chalcopyrite MgSnP₂ by HSE06 => ε∞ 7.81, refractive index (RI) 2.79, optical anisotropy Δn 0.092, reflectance R (hν < Eg) 0.224, electronic polarizability 16.6 Å³ per formula unit